PBEsol on HSE06 geometries run on monoclinic ZrO2 (P21/c), interstitial O, charge +1, spin 1/2, about C1 symmetry, nucleus: Zr with 7 O at 2.07 to 2.27 Å, 3.25 Å from the atom with the most spin (remark: this charge is never the stable one; the isotropic part lacks core polarization) finished: axial hyperfine parameter b of ⁹¹Zr (defined by A∥ = a + 2b) = -0.56 MHz
HSE06 on r2SCAN geometries run on amorphous In-Ga-Zn-O (In:Ga:Zn = 2:2:1), In atom (bonded to 6 O; to 5 O without the defect; 3.24 Å from the defect) at interstitial H (charge -1; as a hydroxyl; nearest metals In at 2.5 Å, In at 2.7 Å, Ga at 2.8 Å, In at 2.8 Å and In at 2.9 Å) (remark: such values missed their lab check, which had only other elements; a learned potential made the glass; metals trap two of the electrons, and in HSE06 such forms are almost never as stable as charge +1) finished: ¹¹⁵In NQCC (C_Q) = -320 MHz